Simulation summary

crystal & space group & case & theory & remark & isotropic ⁷³Ge hyperfine coupling a [MHz] & axial ⁷³Ge hyperfine coupling b (A∥ = a + 2b) [MHz] \\
\hline
diamond-cubic Ge & Fd$\bar{3}$m & nearest-neighbor Ga$_{Ge}$–V$_{Ge}$ pair, at the measured lattice, charge 0, spin 1/2, about Cs symmetry, nucleus: Ge with 4 Ge at 2.45 to 2.46 Å, 6.29 Å from the atom with the most spin, mean of 2 alike & DFT-HSE06 & sensitive to the k-mesh; rough, as it's sensitive to the k-mesh; the isotropic part lacks core polarization & -7.42 & -0.92 \\
rutile GeO$_2$ & - & Fe$_{Ge}$, charge -1, spin 5/2, about D2h symmetry, nucleus: Ge with 6 O at 1.85 to 1.93 Å, 3.42 Å from the atom with the most spin, mean of 4 alike & DFT-HSE06 & the isotropic part lacks core polarization & -0.68 & -0.09 \\